Compound	Space group	Theory	Result	experiment
LiBH₄	P4̄2₁m	r²SCAN	enthalpy of formation -0.35 eV per atom	LiBH4 (Pnma): formation enthalpy = -194 kJ/mol
Ca₃Mg₂As₂S₂	R3̄m	r²SCAN	computed bandgap 1.63 eV	-